Simulation summary

Crystal & Symmetry & System & Method & Maximum long-time d-shell magnetic moment in the paramagnetic phase [Bohr magnetons] & Maximum short-time (τ = 0) d-shell moment [Bohr magnetons] & Quasiparticle mass enhancement 1/Z \\
\hline
RhTi$_3$Zn$_2$ & P4mm & (110) facet, 6.6 Å thick layer & PBEsol+DMFT & 0.663 & 1.825 & 1.482 \\
CuMg$_3$Rh$_2$ & P4/mmm & - & PBEsol+DMFT & 0.036 & 0.970 & 1.077 \\